Simulation summary

ωB97M-V//ωB97X-D3(BJ) (ωB97X-V for some structures) gives the gas-phase oxidative addition Ru(PhEt) + H2O → RuH(PhEt)(OH) (PhEt: ethylbenzene) (remark: this method missed its lab check on activation energies) an enthalpic barrier at 298 K from infinitely separated reactants along the triplet reaction path of 41.8 kJ/mol.
r2SCAN+rVV10 gives a free-standing (101) film of 8 cation layers cut from polar orthorhombic (Pca21) HfO2 (polar axis c, with 3 × (O replaced by 2 F) on each face per 36 Å² cell) (remark: not checked against measurements; it may have no barrier to the lower form; only metastable) a mean bond length of F bound to 1 cation (at the polarization's positive face) of 1.88 Å, a mean Bader charge of F bound to 1 cation (at the polarization's positive face) of -0.65 e, an average bond length d_avg of F coordinated to 2 metal atoms at the surface with positive polarization charge of 2.15 Å, a ⟨q_Bader⟩ of F_2c at the positive polar surface of -0.76 e, an average bond length d_avg of F coordinated to 3 metal atoms at the surface with positive polarization charge of 2.21 Å and a ⟨q_Bader⟩ of F_3c at the positive polar surface of -0.77 e.